Computed values

crystal & space group & system & theory & remark & result \\
\hline
MoP$_2$ (molybdenum diphosphide) & Cmc2$_1$ & yttrium substitutional on molybdenum, substitution level 1/12 & PBEsol & - & substitution energy 1.11 eV \\
WTaAs$_3$ & C2/m & (100) facet, 22.1-Å-thick slab & HSE06 & - & work function 4.94 eV \\
CoPSe (cobalt phosphoselenide) & Pbca & (001) facet, 5.5-Å-thick slab & HLE16 & - & ionization energy 6.05 eV \\
YInSe$_3$ & R3c & - & TASK & - & mean electron effective mass 0.46 m_e \\
HfNi$_7$Mn$_8$ & Cmmm & intermediate pair & PBEsol & - & net spin moment of the cell 62.15 μB; largest spin moment on one atom 3.355 μB \\
ScGaN$_2$ & C2/m & (010) facet, 6.2-Å-thick slab & r2SCAN+rVV10 & doubtful: the cells may differ in a second way, such as a distortion that only some of them made, so their differences needn't come from the stated change & surface energy 2.48 J/m2 \\
ThCr2Si2-type BaRu$_2$As$_2$ & I4/mmm & - & MACE-MPA-0 (machine-learned potential) & - & volume 22.0 Å³/atom \\
Ca$_2$MgNi$_2$ & C2/m & - & AM05 & - & density of states within about 0.4 eV of the Fermi level 0.494 states/eV per atom \\
NbW$_2$S$_4$Te$_2$ & Cm & - & r2SCAN+rVV10 & - & formation energy -0.78 eV/atom \\
Hf$_3$Zr$_2$C$_2$N$_3$ & I4mm & (110) facet, 9.1-Å-thick slab & r2SCAN+SOC & - & work function 2.54 eV \\
In$_3$Ga$_3$P$_2$Sb$_3$As & P1 & - & r2SCAN & - & energy of mixing from In3Ga3P2Sb4 and In3Ga3P2As4 in the C222 structure 7.558 meV/atom \\
La$_2$NiAgZn & P2$_1$/m & (010) facet, 9.0-Å-thick slab & HISS+SOC & - & calculated band gap 0.00 eV \\
MnFe$_3$Co$_{10}$ & Pm & - & r2SCAN & doubtful & energy of mixing from Mn2Co5 and Fe2Co5 in the R-3m structure -5.598 meV/atom \\
oP10-iron tetraboride & - & (010) facet, 7.9-Å-thick slab & r2SCAN & - & net magnetic moment 0.11 μB/atom \\
InAlPSb & R3m & neutral In-on-Al antisite (next to 3 P and 1 Sb), 32-atom cell, from the pure elements & r2SCAN & - & formation energy 0.08 eV \\
Ta$_{13}$Cr$_3$ & Amm2 & - & HSE06 & - & density of states within about 0.4 eV of the Fermi level 0.937 states/eV per atom \\